PBE+D3(BJ) run on SnNbVS₆ (tin niobium vanadium sulfide) (Cm, no. 8) finished: DOS near E_F (about ±0.4 eV) = 0.458 states/eV per atom, spin polarisation in the vicinity of the Fermi level = 17.21 %, largest local magnetic moment (spin contribution) = 0.748 μB
SevenNet-l3i5 (machine-learned potential) run on Zr-Ni compound Zr₂Ni (I4/mcm, no. 140), neutral V_Ni center, Ni-rich environment, 24 atoms per supercell finished: formation energy = 1.67 eV
r2SCAN meta-GGA run on ordered Sc₀.₈In₀.₂N (I4/mmm, no. 139) finished: lattice constant a = 3.208 angstrom, c-axis lattice parameter = 22.79 angstrom, calculated density = 5.163 g cm⁻³, average nearest-neighbor distance = 2.242 angstrom, minimum interatomic distance = 2.218 angstrom
DFT (PBE) run on B₃N₂P (P3m1, no. 156) finished: DOS near E_F (about ±0.2 eV) = 0.053 states/eV per atom